Calculated properties

Task: estimate the r2SCAN+rVV10 result for a 3-atom rhodium cluster supported on the bare (10-10) surface of wurtzite ZnO (lowest form found, unreacted with the surface) (remark: this method missed its lab check; the intact adatom is only metastable).
Answer: binding energy per atom against isolated adatoms (positive if bound) 1.17 eV